First-principles data

compound, system, theory, remark, result
interstitial H in a-InGaZnO4 at a reduced density of 4.75 g/cm³, average over 6 sites with 1 In around the site, HSE, a learned potential made the glass; not checked against measurements; in r2SCAN it would probably ionise first at some sites; a larger cell would probably lower r2SCAN's barrier at some sites, "lowest Eb, metal-bound H → OH, single hop, charge -1 0.93 eV"
"two H at a single O vacancy site in amorphous In Ga Zn oxide with In, Ga and Zn in the atomic ratio 2:3:1", average over sites, HISS, a learned potential made the glass; not checked against measurements; in r2SCAN it would probably ionise first at some sites; a larger cell would probably lower r2SCAN's barrier at some sites, minimum elementary-step reaction barrier from two metal-coordinated H to H2 (defect charge 0) 1.71 eV
H_O in a-InZnO (In:Zn = 1:5), average over 7 sites with 4 Zn around the site, HSE, a learned potential made the glass; not checked against measurements; in r2SCAN it would probably ionise first at some sites, "lowest Eb, metal-bound H → OH, single hop, charge +1 1.39 eV"
O vacancy occupied by a single H atom in amorphous In-Ga-Zn-O (In:Ga:Zn = 4:1:1), average over sites, HISS, a learned potential made the glass; not checked against measurements; in r2SCAN it would probably ionise first at some sites, "lowest Eb, metal-bound H → OH, single hop, charge +1 1.45 eV; minimum one-step diffusion barrier for H hopping between metal neighbors in the +1 charge state 1.71 eV"
H interstitial in amorphous In-Ga-Zn-O (In:Ga:Zn = 2:2:1), average over sites, DD-PBE0, a learned potential made the glass; not checked against measurements; only 11 of 32 sites gave a value; in r2SCAN it would probably ionise first at some sites; a larger cell would probably lower r2SCAN's barrier at most sites, "lowest Eb, metal-bound H → OH, single hop, charge -1 1.26 eV"
"two H at a single O vacancy site in amorphous In Ga Zn oxide with In, Ga and Zn in the atomic ratio 2:1:2", average over sites, HISS, a learned potential made the glass; not checked against measurements, minimum one-step diffusion barrier for H hopping between metal neighbors in the 0 charge state 0.61 eV